Simulation summary

hydroxylated wurtzite ZnO(0001) with a bridging OH density of 5.6 × 10¹⁴ cm⁻², C atom (in C2H3O2; bonded to 3 H and C) of the adsorbed product of the step OH* + AcOH → OAc* + H2O, coverage 0.92 per nm² by HSE06 ΔSCF on r2SCAN+rVV10 geometries (remark: the slab has an unscreened polarization field; the slab's own field lowers the top's lines by roughly 0.2 eV against the substrate's; the product may have lower forms) -> core-level C 1s binding energy (from the vacuum level of the adsorbate-free surface, calibrated to one measured line) 288.85 eV